Crystal	Space group	Case	Theory	Nitrogen–germanium bond distance in the defect center [Å]
wurtzite AlN	P6_3mc	N(i)–Ge(Al) complex, defect charge -2, Cs point symmetry	RPBE at r²SCAN's lattice	1.783